DFT results

* rhombohedral scandium(III) oxide (0001) [No. 167], film 4.7 angstroms in thickness: MACE-MPA-0 (machine-learned potential) surface energy γ 1.34 J m⁻²
* orthorhombic CrMoB₄ [No. 71]: PBEsol mean atomic volume 8.1 Å3/atom
* rhombohedral ordered W₀.₅Mo₀.₅B₂ [No. 160], sulfur substituting for boron (SB) (site 2 of 4), on 1 of 16 sublattice sites: SevenNet-l3i5 (machine-learned potential) substitutional energy 1.87 eV
* orthorhombic Ir₃Pt [No. 59]: MACE-MPA-0 (machine-learned potential) formation energy from the elements 0.04 eV per atom
* stishovite (silicon(IV) oxide), bismuth substituting for silicon (BiSi), on 1 of 8 sublattice sites: PBE substitutional energy 9.11 eV
* Sb₄S₃SeTe₂, tin substituting for antimony (SnSb) (site 3 of 4) in a sheet, on 1 of 16 sublattice sites: PW91 (remark: doubtful) total spin moment ms of the cell 0.353 μB, largest local magnetic moment (spin contribution) 0.040 μB
* rhombohedral ordered Cd₀.₅Zn₀.₅S [No. 160], copper substituting for zinc (CuZn), on 1 of 7 sublattice sites: PBEsol (remark: doubtful: the moment doesn't fit the electron count, so bands are partly filled on this k-mesh) total spin moment ms of the cell 0.804 μB, largest local magnetic moment (spin contribution) 0.238 μB
* rhombohedral ordered Ge₁.₅Si₁.₅N₄ [No. 166]: MACE-MPA-0 (machine-learned potential) formation energy from the elements -0.44 eV per atom
* LaPd2Sb2 [P4/nmm], (100) surface, 4.7 Å film: r2SCAN+rVV10 (remark: doubtful: it includes the strain energy of another functional's geometry) surface energy γ 0.88 J m⁻²
* monoclinic Cd₂SeSO₈ [No. 6]: PBE length of lattice vector a 4.992 angstrom, length of lattice vector b 6.611 angstrom, unit-cell edge length c 5.013 angstrom
* Bi2Te3 [R-3m], sheet, 2 layers: PBE+D3(BJ) cleavage energy 0.47 J m⁻²
* tetragonal ordered Ge₀.₅Si₀.₅O₂ [No. 113], neutral oxygen vacancy (VO) (next to 2 Ge and 1 Si), supercell of 24 atoms: PBEsol+D3(BJ) calculated widest DOS gap near the Fermi level EF 2.836 eV, calculated HOMO-LUMO energy gap ΔEHL 2.836 eV
* rhombohedral ZnSiPAs (112̄0) [No. 160], film 7.7 angstroms in thickness: WC ionization potential (IP) 5.19 eV
* rutile-type chromium(IV) oxide (100), film 6.7 angstroms in thickness: PBE E_vac − EF 6.14 eV
* trigonal BeMgO₂ (112̄0) [No. 156], film 6.1 angstroms in thickness: PBE average nearest-neighbor distance ⟨dNN⟩ 1.651 angstrom, slab thickness between the outermost nuclei 4.875 angstrom, minimum distance between any two atoms 1.537 angstrom
* monoclinic Mg₂ZnO₃ (100) [No. 12], film 19.2 angstroms in thickness: PBE ionization potential (IP) 5.15 eV
* trigonal ordered AlAs₀.₅Sb₀.₅ (112̄0) [No. 156], film 8.4 angstroms in thickness: PBEsol average nearest-neighbor distance ⟨dNN⟩ 2.492 angstrom, slab thickness between the outermost nuclei 7.225 angstrom, minimum distance between any two atoms 2.419 angstrom
* hexagonal WMoS₂Se₂ [No. 187], neutral selenium-on-sulfur antisite (SeS), 24-atom host supercell, chemical potentials taken from the elemental phases: PET-OMAD-S (machine-learned potential) (remark: doubtful: it includes the strain energy of another functional's geometry) defect formation energy 0.46 eV
* trigonal MgZn₂O₃ [No. 156]: r²SCAN average high-frequency dielectric constant 3.752, directionally averaged long-wavelength refractive index 1.937
* cubic YPdGe (110) [No. 216], film 6.8 angstroms in thickness: r²SCAN electronic density of states near the Fermi level (within about 0.2 eV) 0.630 states/eV per atom
* monoclinic Cs₂PdI₂F₄ [No. 12]: PBE minimum distance between any two atoms 1.977 angstrom
* hexagonal TaCu (112̄0) [No. 187], film 8.4 angstroms in thickness: PBE calculated band gap Eg 0.00 eV
* TaMo4 [R-3m], (0001) surface, 4.6 Å film: PET-OMat-S (machine-learned potential) surface energy γ 2.80 J m⁻²
* MoB [I41/amd]: LDA electronic density of states near the Fermi level (within about 0.4 eV) 0.341 states/eV per atom